Computed values

Formula; Symmetry; Functional; Remark; Formation energy [eV/atom]; observed
R-Nb2O5; C2/m; DFT-PBEsol; -; -2.76; Nb2O5 (phase not stated): formation enthalpy = -1901 kJ/mol (298 K)
HfTa2NbSi4; Pmm2; DFT (LDA); -; -0.38; -
HfSiO4; I41md; DFT (LDA); doubtful: it includes the strain energy of another functional's geometry; -3.28; HfSiO4 (hafnon (zircon structure), I41/amd): formation enthalpy = -2050.6 kJ/mol (298 K, drop solution calorimetry)
trigonal Mg4GeSiO8; P3m1; DFT-PBE; -; -2.54; -
orthorhombic KTlAl2H8; Cmmm; vdW-DF-cx; -; -0.12; -
tetragonal LaSn2Pb; P4/mmm; DFT-PBEsol; doubtful: it includes the strain energy of another functional's geometry; -0.58; -
tetragonal Cs2ZrF4Br2; P4/mmm; DFT (LDA); doubtful: it includes the strain energy of another functional's geometry; -2.68; -
cubic SnO; Fm-3m; DFT (LDA); doubtful: it includes the strain energy of another functional's geometry; -1.07; SnO (tetragonal, P4/nmm): formation enthalpy = -286 kJ/mol, or -1.48 eV/atom
Zn3VN3; P63/mmc; WC; -; -0.49; -
rhombohedral CuBiS2; R3m; DFT-PBEsol; -; -0.13; CuBiS2 (Pnma): formation enthalpy = -138.2 kJ/mol (298 K, EMF)
orthorhombic Mn3CuZn4; Cmmm; SevenNet-l3i5 (machine-learned potential); -; 0.02; -
SnMgTe2; P-6m2; PBE+D3(BJ); -; -0.29; -
SnWS2Se2; P3m1; PBE+D3(BJ); -; -0.36; -
rhombohedral LaTi2BiO6; R32; DFT-r2SCAN; -; -2.89; -
tetragonal KBiTi2O6; P4/mmm; revTPSS; doubtful: it includes the strain energy of another functional's geometry; -2.43; -
rhombohedral CoNi2Al; R3m; DFT-PBE; -; -0.10; -
orthorhombic PtSn4; Ccce; SevenNet-0 (machine-learned potential); -; -0.32; -
orthorhombic FeCoAl2; Pmc2_1; DFT-PBE; -; -0.29; -
monoclinic Ba2HgZnO4; P2; MACE-MPA-0 (machine-learned potential); -; -1.84; -
tetragonal Li2SnPbI6; P4/mmm; DFT-PBEsol; -; -0.68; -
monoclinic ordered Sn0.75Ge0.25O; Cm; DFT-r2SCAN; doubtful: it includes the strain energy of another functional's geometry; -1.34; -
rhombohedral Ru4PbSi3; R3; r2SCAN+rVV10; -; -0.23; -
orthorhombic TlSbSTe; Pmm2; DFT (LDA); doubtful: it includes the strain energy of another functional's geometry; -0.10; -
Ir4SiGe3; Pm; DFT-PBEsol; -; -0.43; -